According to PET-OMat-S (machine-learned potential), a neutral zinc-on-yttrium antisite (ZnY) (next to 4 Cu, 3 Ga and 1 Zn) in GaZnCu$_{2}$Y$_{4}$ [R$\bar{3}$m] (pure-element reservoirs, 32-atom supercell) has a defect formation energy of 0.89 eV.

According to DFT-r2SCAN, a neutral iron-on-chromium antisite (FeCr) in Ni$_{5}$Fe$_{2}$Cr [I4/mmm] (pure-element reservoirs, 32-atom supercell) (remark: doubtful: it includes the strain energy of another functional's geometry) has a defect formation energy of -1.19 eV.

According to PET-OMat-S (machine-learned potential), a neutral N vacancy (next to 3 Mo, 1 Ta and 2 W) in TaWMo2N4 [C2] (24-atom cell, from the pure elements) has a defect formation energy of 1.15 eV.

At the r2SCAN+rVV10 level, a neutral zinc monovacancy (VZn) (site 2 of 2) in Zn$_{2}$HgCd$_{2}$S$_{5}$ [Cm] (pure-element reservoirs, 30-atom supercell) shows a defect formation energy of 4.46 eV.

At the DFT-r2SCAN level, a neutral zinc-on-rhodium antisite (ZnRh) (4-fold site) in Zn$_{2}$Rh$_{2}$Sr [I4/mmm] (pure-element reservoirs, 30-atom supercell) shows a defect formation energy of -0.24 eV.

According to MACE-MPA-0 (machine-learned potential), a neutral Rh-on-Ni antisite in TaRhNi4 [F-43m] (24-atom cell, from the pure elements) has a defect formation energy of 0.45 eV.

According to OFR2, a neutral Se vacancy (site 4 of 6) in PdZrMoSe6 [Cm] (27-atom cell, from the pure elements) (remark: doubtful: it includes the strain energy of another functional's geometry) has a defect formation energy of 1.08 eV.

According to DFT-PBEsol, a neutral vanadium monovacancy ($\mathrm{v_{V}}$) in V$_{2}$Ni$_{2}$SrO$_{8}$ [R$\bar{3}$] (pure-element reservoirs, 52-atom supercell) (remark: doubtful) has a defect formation energy of 9.90 eV.

At the DFT-r2SCAN level, neutral hydrogen in an interstitial position ($\mathrm{H_{i}}$) in Ti$_{2}$Se$_{3}$ [R$\bar{3}$] (supercell of 30 atoms, under titanium-rich conditions) shows a defect formation energy of 0.86 eV.

At the PET-OMAD-S (machine-learned potential) level, neutral carbon in an interstitial position ($\mathrm{C_{i}}$) in Pb$_{3}$La$_{5}$Se [P6$_{3}$/mcm] (pure-element reservoirs, 36-atom supercell) shows a defect formation energy of 0.93 eV.

According to r2SCAN+SOC, a neutral Zr vacancy (next to 1 C and 2 O) in Zr4CO [Pnc2] (24-atom cell, from the pure elements) (remark: doubtful: it includes the strain energy of another functional's geometry) has a defect formation energy of 3.12 eV.

According to r2SCAN+rVV10, a neutral phosphorus monovacancy (VP) (4-fold site) in CuNi$_{4}$Y$_{2}$P$_{3}$ [P$\bar{4}$m2] (pure-element reservoirs, 40-atom supercell) (remark: doubtful: it includes the strain energy of another functional's geometry) has a defect formation energy of 3.96 eV.

At the vdW-DF2 level, a neutral Si vacancy (site 3 of 4) in Ti3PtSi4 [Pm] (32-atom cell, from the pure elements) (remark: doubtful: it includes the strain energy of another functional's geometry) shows a defect formation energy of -0.35 eV.

At the DFT-PBEsol level, a neutral aluminum monovacancy (VAl) (next to 5 Al, 4 Rh, 4 Ru and 1 Ta) in Al$_{2}$RhRu$_{2}$Ta [P4mm] (pure-element reservoirs, 48-atom supercell) (remark: doubtful) shows a defect formation energy of 3.86 eV.

According to DFT (LDA), a neutral scandium monovacancy (VSc) in CoScP [Pnma] (pure-element reservoirs, 24-atom supercell) (remark: doubtful: it includes the strain energy of another functional's geometry) has a defect formation energy of 3.99 eV.

According to DFT-HSE06, a neutral gallium-on-germanium antisite (GaGe) in GaIr$_{2}$LaGe [P4/nmm] (pure-element reservoirs, 30-atom supercell) (remark: doubtful: it includes the strain energy of another functional's geometry) has a defect formation energy of 0.21 eV.

At the SCAN+rVV10 level, a neutral Fe vacancy in Fe2ZnAl [I4/mmm] (36-atom cell, from the pure elements) (remark: doubtful: it includes the strain energy of another functional's geometry) shows a defect formation energy of 1.51 eV.

According to DFT-PBEsol, a neutral oxygen monovacancy (VO) (next to 1 Si) in Sn$_{2}$HfSiO$_{8}$ [Immm] (pure-element reservoirs, 24-atom supercell) has a defect formation energy of 3.82 eV.

At the DFT-PBEsol level, a neutral iridium monovacancy (VIr) in Zn$_{5}$Ag$_{2}$Ir [C2/m] (pure-element reservoirs, 32-atom supercell) (remark: doubtful) shows a defect formation energy of 1.12 eV.

According to DFT (LDA), a neutral Co vacancy (4-fold site) in Co5NiSe8 [I-4m2] (28-atom cell, from the pure elements) (remark: doubtful: it includes the strain energy of another functional's geometry) has a defect formation energy of 0.50 eV.

At the DFT-r2SCAN level, a neutral aluminum-on-phosphorus antisite (AlP) (next to 1 Al and 3 In) in AlInPAs [R3m] (pure-element reservoirs, 32-atom supercell) (remark: doubtful) shows a defect formation energy of 3.18 eV.

At the optB88-vdW level, a neutral germanium-on-tin antisite (GeSn) in SnGe$_{6}$Si [R3] (pure-element reservoirs, 32-atom supercell) shows a defect formation energy of -0.04 eV.

According to DFT-HSE06, a neutral nitrogen monovacancy (VN) (site 1 of 3) in AlGa$_{2}$N$_{3}$ [Cc] (pure-element reservoirs, 36-atom supercell) (remark: doubtful: it includes the strain energy of another functional's geometry) has a defect formation energy of 5.34 eV.

According to DFT-PBEsol, a neutral molybdenum-on-palladium antisite (MoPd) (site 2 of 2) in Pd$_{3}$Mo [I4/mmm] (supercell of 36 atoms, under molybdenum-rich conditions) has a defect formation energy of 0.56 eV.